With RPBE//r²SCAN+rVV10, we obtain for a full inhibitor layer of trimethoxy(propyl)silane (bound by Si(nPr)(OMe)3 → SiC6H15O3* + ½ H2) on clean Ru(0001) surface (1.57 nm² cell, 1.9 molecules per nm²) (remark: r2SCAN+rVV10 missed its lab check on layers' densities and losses) a mean reaction energy, ΔE_rxn, per molecule of 1.46 eV and a reaction energy of putting back the most weakly held molecule of 2.01 eV.
Calculations on the reaction SiH2F* → SiHF* + H* on Si-terminated PtSi(011) (axes b < a < c) with harmonic transition-state theory on r²SCAN+rVV10//rev-vdW-DF2 (remark: the same calculation in rev-vdW-DF2 missed its lab check on barriers) yield a lg(k_fwd/s⁻¹) at 200 °C of 7.0, a lg(k_fwd/s⁻¹) at 300 °C of 7.8, a lg(k_fwd/s⁻¹) at 400 °C of 8.4 and a log10 of the backward rate constant in site⁻¹ s⁻¹ at 300 °C and unit coverages of 5.0.
Calculations on a single Cu adatom at a close-packed step on Cu(100) with Sn in every other edge site with transition-state theory on r²SCAN+rVV10 (remark: this method missed its lab check on barriers; the adatom is metastable, as it's lower once it enters or rearranges the surface; the added element's arrangement is assumed) yield a hopping rate per path along the step edge, at its foot, at 25 °C of 280000 s⁻¹, a hopping rate per path along the step edge, at its foot, at 100 °C of 7.4e+06 s⁻¹, a hopping rate per path along the step edge, at its foot, at 250 °C of 3.1e+08 s⁻¹ and a hopping rate per path along the step edge, at its foot, at 400 °C of 2.4e+09 s⁻¹.
Calculations on the reaction O-H* + HfCp(NMe2)3 → O-Hf(NMe2)3* + CpH (HfCp(NMe2)3 = (cyclopentadienyl)tris(dimethylamido)hafnium) on hydroxylated monoclinic ZrO2(-111), with 4.5 bridging OH per nm² (1.33 nm² cell) with r²SCAN+rVV10 (remark: this method missed its lab check on barriers; a lower, reacted state exists; includes a rearrangement of the surface; other bonds change too) yield an activation barrier from the adsorbed state of 0.63 eV.